DFT results

According to r2SCAN meta-GGA, GaAsO4 [I-4] has an electron effective mass in the ab plane of 0.53 m₀ and an electron effective mass along the c axis of 0.48 m₀.

According to r²SCAN+rVV10, O7STeTh [No. 14] has an electron effective mass at 9° from [10−1] of 4.5 m₀, a me*[010] of 4.9 m₀ and an electron effective mass at 8° from [101] of 23 m₀.

At the r2SCAN meta-GGA level, BaF6Ir [No. 148] shows an electron effective mass in the ab plane of 10 m₀ and an electron effective mass along the c axis of 7.4 m₀.

At the r²SCAN+rVV10 level, Cl6LiNaPb2 [No. 146] shows an electron effective mass in the ab plane of 1.9 m₀ and an electron effective mass along the c axis of 1.9 m₀.

According to r2SCAN meta-GGA, Cs3NaO8Os2 [No. 164] has an electron effective mass in the ab plane of 10 m₀ and an electron effective mass along the c axis of 5.0 m₀.

According to r²SCAN+rVV10, NaNpPb2Te4 [No. 10] has a me*[010] of 2.1 m₀, an electron effective mass at 5° from [101] of 3.4 m₀ and an electron effective mass at 6° from [10−1] of 32 m₀.

At the r2SCAN meta-GGA level, LaNaO6Ti2 [No. 31] shows an electron effective mass along [100] of 0.57 m₀, a me*[010] of 1.2 m₀ and an electron effective mass along the c axis of 1.4 m₀.

According to r2SCAN meta-GGA, CaO10P2Ti2 [No. 43] has an electron effective mass along the c axis of 3.0 m₀, an electron effective mass along [100] of 3.8 m₀ and a me*[010] of 4.2 m₀.

According to r²SCAN+rVV10, BaGa2SnSe6 [C2/c] has an electron effective mass at 6° from the normal to the bc plane of 0.26 m₀, an electron effective mass at 6° from the c axis of 0.38 m₀ and a me*[010] of 0.42 m₀.

At the r²SCAN+rVV10 level, Rb2PbCeS4 [P2/m] shows a me*[010] of 6.5 m₀.

According to r²SCAN+rVV10, MgI2·8H2O [No. 64] has an electron effective mass along [100] of 0.40 m₀, an electron effective mass along the c axis of 0.40 m₀ and a me*[010] of 0.43 m₀.

According to r²SCAN+rVV10, C22H18Br2N2O8 [No. 12] has an electron effective mass along the c axis of 1.6 m₀.